Computed values

| compound | symmetry | system | method | result |
|---|---|---|---|---|
| Ag3 Ni1 | Pnnm | - | PET-OMat-S (machine-learned potential) | heat of formation 0.17 eV/atom |
| C3 Nb1 Ta2 | Immm | - | LDA | V/N 10.8 Å³ per atom |
| Br1 I1 O6 Rb2 | R3m | (10-10) in-plane biaxial strain of +1.5% | r²SCAN | c 16.29 angstrom; density 4.169 g/cm3; average distance from each atom to its closest neighbor 2.002 angstrom; d_min(I–first shell) 1.808 angstrom; longest I bond length in the first coordination shell 1.809 angstrom |
| Al1 B1 N2 | Pmm2 | at a pressure of 3 GPa | rev-vdW-DF2 | calculated band gap Eg 2.46 eV |
| ZrSSe | P3m1 | +1.2% uniaxial strain along [11-20] | PET-OMAD-S+D3(BJ) (machine-learned potential) | elastic strain energy 1.001 meV/atom; uniaxial stress (tension positive) 1.278 GPa |
| Co1 Fe1 Sn2 | P6/mmm | - | GGA-PBEsol | total magnetic moment per atom 0.44 μB per atom |
| C2 Cd1 Hg1 O6 | R-3 | - | revPBE | calculated band gap Eg 1.78 eV |
| KNaTa2S6 | P4/mmm | at 2 GPa | GGA-PBEsol | unit cell dimension a 4.762 angstrom; c 9.520 angstrom; density 4.742 g/cm3; average distance from each atom to its closest neighbor 2.574 angstrom; d_min(Ta–first shell) 2.372 angstrom; longest Ta bond length in the first coordination shell 2.387 angstrom |
| Pt1 S4 Sn1 | - | 2D sheet, uniaxially strained by +3% along a shortest lattice vector, transverse dimensions unchanged | r²SCAN | average distance from each atom to its closest neighbor 2.433 angstrom; out-of-plane distance between the outermost atoms 2.763 angstrom; d_min(Pt–first shell) 2.398 angstrom; longest Pt bond length in the first coordination shell 2.422 angstrom |
| Ge1 Hf2 O6 | C222 | at a pressure of 2 GPa | HSE06@PBE | calculated direct gap Eg,dir 6.258 eV |
| Co2 Hg9 K1 | P6/mmm | - | GGA-PBEsol | calculated band gap Eg 0.00 eV |
| Ag2 Cs2 S4 Ti1 | P42/mcm | - | r²SCAN | average electron effective mass 0.83 m0 |
| In2 N5 Sc2 Y1 | Imm2 | uniaxial [100] strain of +0.5% | GGA-PBE | unit cell dimension a 3.325 angstrom; unit-cell parameter b 4.703 angstrom; c 16.44 angstrom; density 6.180 g/cm3; average distance from each atom to its closest neighbor 2.305 angstrom; d_min(In–first shell) 2.321 angstrom |
| ordered Ge0.125Si0.875 | Amm2 | at a pressure of 1.5 GPa | LDA | V/N 19.5 Å³ per atom |
| Ir5 Pt1 W6 | Pmm2 | at a pressure of 5 GPa | revTPSS | near-Fermi-level density of states (DOS, window half-width ≈ 0.4 eV) 0.559 states/eV per atom |
| Bi3 In5 | I4/mcm | at a pressure of 2 GPa | r²SCAN | near-Fermi-level density of states (DOS, window half-width ≈ 0.4 eV) 0.446 states/eV per atom |